First-principles data

r2SCAN meta-GGA run on LiMnSi (P4/nmm) (remark: the magnetic order is undecided) finished: magnetic moment = 0.00 μB per atom
r2SCAN meta-GGA run on rubidium silver chromium oxide (RbAgCrO4) (P1, #1) finished: magnetic moment = 0.00 μB per atom